Calculated properties

Within DFT-PBEsol, hafnium telluride (Hf3Te2) (I4/mmm) (r2SCAN structure) (remark: without dispersion, so weakly bound layers or chains may lie too far apart) is found to have a specific Sharvin conductance, (001) plane of 0.0715 ×10¹⁵ S/m², a specific Sharvin conductance, (100) plane of 0.344 ×10¹⁵ S/m², a specific Sharvin conductance, (110) plane of 0.335 ×10¹⁵ S/m², a specific Sharvin conductance, (101) plane of 0.338 ×10¹⁵ S/m² and a specific Sharvin conductance, (111) plane of 0.332 ×10¹⁵ S/m².
Hf5Pd9P7 (Amm2) (r2SCAN structure, axes a < c < b) was studied in hybrid DFT (HSE06), where its specific Sharvin conductance, (111) plane equals 0.176 ×10¹⁵ S/m².
intermetallic Zr5GaSn3 (P63/mcm) (r2SCAN structure) was studied in r2SCAN + spin-orbit coupling, where its specific Sharvin conductance, (0001) plane equals 0.453 ×10¹⁵ S/m², its specific Sharvin conductance, (10-10) plane equals 0.237 ×10¹⁵ S/m², its specific Sharvin conductance, (11-20) plane equals 0.239 ×10¹⁵ S/m² and its specific Sharvin conductance, (10-11) plane equals 0.398 ×10¹⁵ S/m².
Within DFT (r2SCAN), LuIrSn (P-62m) (r2SCAN structure) is found to have a specific Sharvin conductance, (0001) plane of 0.598 ×10¹⁵ S/m², a specific Sharvin conductance, (10-10) plane of 0.315 ×10¹⁵ S/m², a specific Sharvin conductance, (11-20) plane of 0.315 ×10¹⁵ S/m² and a specific Sharvin conductance, (10-11) plane of 0.546 ×10¹⁵ S/m².
intermetallic ScNiGa2 (Cmcm) (r2SCAN structure, axes a < c < b) was studied in r2SCAN + spin-orbit coupling, where its specific Sharvin conductance, (001) plane equals 0.384 ×10¹⁵ S/m², its specific Sharvin conductance, (100) plane equals 0.580 ×10¹⁵ S/m², its specific Sharvin conductance, (010) plane equals 0.399 ×10¹⁵ S/m², its specific Sharvin conductance, (110) plane equals 0.563 ×10¹⁵ S/m², its specific Sharvin conductance, (101) plane equals 0.544 ×10¹⁵ S/m² and its specific Sharvin conductance, (011) plane equals 0.433 ×10¹⁵ S/m².
intermetallic YMg4Cu (Cmmm) (r2SCAN structure, axes c < a < b) was studied in DFT (r2SCAN), where its specific Sharvin conductance, (111) plane equals 0.466 ×10¹⁵ S/m².
intermetallic TaIr (Pmma) (r2SCAN structure, axes b < c < a) was studied in r2SCAN + spin-orbit coupling, where its specific Sharvin conductance, (001) plane equals 0.687 ×10¹⁵ S/m², its specific Sharvin conductance, (100) plane equals 0.532 ×10¹⁵ S/m², its specific Sharvin conductance, (010) plane equals 0.953 ×10¹⁵ S/m², its specific Sharvin conductance, (110) plane equals 0.950 ×10¹⁵ S/m², its specific Sharvin conductance, (101) plane equals 0.678 ×10¹⁵ S/m² and its specific Sharvin conductance, (011) plane equals 0.945 ×10¹⁵ S/m².
Within DFT-PBEsol, Al2Ti (Cmmm) (r2SCAN structure, axes a < c < b) is found to have a specific Sharvin conductance, (111) plane of 0.422 ×10¹⁵ S/m².
strontium aluminum silicide (SrAlSi) (P-6m2) (r2SCAN structure) was studied in DFT-PBEsol, where its specific Sharvin conductance, (0001) plane equals 0.313 ×10¹⁵ S/m², its specific Sharvin conductance, (10-10) plane equals 0.434 ×10¹⁵ S/m², its specific Sharvin conductance, (11-20) plane equals 0.431 ×10¹⁵ S/m² and its specific Sharvin conductance, (10-11) plane equals 0.408 ×10¹⁵ S/m².
Within LAK, intermetallic CaPdIn (Pnma) (r2SCAN structure, axes b < a < c) is found to have a specific Sharvin conductance, (001) plane of 0.329 ×10¹⁵ S/m², a specific Sharvin conductance, (100) plane of 0.373 ×10¹⁵ S/m², a specific Sharvin conductance, (010) plane of 0.543 ×10¹⁵ S/m², a specific Sharvin conductance, (110) plane of 0.532 ×10¹⁵ S/m², a specific Sharvin conductance, (101) plane of 0.366 ×10¹⁵ S/m² and a specific Sharvin conductance, (011) plane of 0.514 ×10¹⁵ S/m².
Within r2SCAN + spin-orbit coupling, yttrium palladium silicide (YPd2Si2) (I4/mmm) (remark: not checked against measurements) is found to have a specific Sharvin conductance, (001) plane of 0.816 ×10¹⁵ S/m², a specific Sharvin conductance, (100) plane of 0.557 ×10¹⁵ S/m², a specific Sharvin conductance, (110) plane of 0.543 ×10¹⁵ S/m², a specific Sharvin conductance, (101) plane of 0.619 ×10¹⁵ S/m², a specific Sharvin conductance, (111) plane of 0.568 ×10¹⁵ S/m² and an average Sharvin conductance per unit area over all plane orientations of 0.661 ×10¹⁵ S/m².
Within LAK, thallium copper selenide (TlCu2Se2) (I4/mmm) (r2SCAN structure) is found to have a specific Sharvin conductance, (001) plane of 0.150 ×10¹⁵ S/m², a specific Sharvin conductance, (100) plane of 0.387 ×10¹⁵ S/m², a specific Sharvin conductance, (110) plane of 0.381 ×10¹⁵ S/m², a specific Sharvin conductance, (101) plane of 0.376 ×10¹⁵ S/m² and a specific Sharvin conductance, (111) plane of 0.377 ×10¹⁵ S/m².
Heusler Rh2CuSn (Fm-3m) (r2SCAN structure) was studied in r2SCAN + spin-orbit coupling, where its specific Sharvin conductance, (001) plane equals 0.581 ×10¹⁵ S/m², its specific Sharvin conductance, (110) plane equals 0.531 ×10¹⁵ S/m² and its specific Sharvin conductance, (111) plane equals 0.550 ×10¹⁵ S/m².
B19 IrW (Pmma) was studied in RPBE (remark: not checked against measurements), where its specific Sharvin conductance, (111) plane equals 1.01 ×10¹⁵ S/m² and its average Sharvin conductance per unit area over all plane orientations equals 0.972 ×10¹⁵ S/m².
Within DFT-PBEsol, intermetallic ZrPtGa (P-62m) (r2SCAN structure) is found to have a specific Sharvin conductance, (0001) plane of 0.528 ×10¹⁵ S/m², a specific Sharvin conductance, (10-10) plane of 0.0722 ×10¹⁵ S/m², a specific Sharvin conductance, (11-20) plane of 0.0717 ×10¹⁵ S/m² and a specific Sharvin conductance, (10-11) plane of 0.456 ×10¹⁵ S/m².
Ca3Tl5 (Cmcm) (r2SCAN structure, axes b < a < c) was studied in r2SCAN + spin-orbit coupling, where its specific Sharvin conductance, (111) plane equals 0.225 ×10¹⁵ S/m².